{"compound": "otherwise H-covered 4H-SiC(000-1) with bilayer steps", "system": "reaction C2H2(g) → C2H2* (addition to dangling bonds; one C atom bonds to each site) at an atom of a step's edge and the lower terrace's nearest (bare Si and bare C), 2.62 nm² cell", "method": "r2SCAN+rVV10", "change in zero-point energy from the separated reactants to the product [eV]": 0.19}
{"compound": "hydroxylated α-Al2O3(0001) with 15.3 bridging OH/nm²", "system": "reaction O-H* + O-MoCl4* → (O)2MoCl3* + HCl (later ligand exchange; following O-H* + MoCl5 → O-MoCl4* + HCl; the grafted Mo is bonded to one O of the surface), 1.37 nm² cell", "method": "r2SCAN+rVV10", "remark": "other bonds change too", "change in zero-point energy on reaction to the separated products [eV]": -0.16}
{"compound": "otherwise hydrogen-terminated Si(001) 2x1 surface", "system": "reaction Ge2H5* → GeH* + GeH4(g) (elimination from an adsorbed fragment; the group's GeH3 leaves with one of its own H atoms) at the two atoms of one dimer (Si-Ge2H5 and Si-H), 2.36 nm² cell", "method": "r2SCAN+rVV10", "change in zero-point energy on reaction to the separated products [eV]": -0.06}
{"compound": "α-quartz SiO2(0001) with a geminal silanol density of 9.7 nm⁻²", "system": "etch step (*O)2SiF(OH) + HF(g) + NH3(g) → (*O)2SiF2 + H2O(g) + NH3(g) (HF replacing OH, with NH3 as the proton's relay), 1.44 nm² cell", "method": "r2SCAN+rVV10", "ΔE_ZPE (separated reactants → separated products) [eV]": 0.00}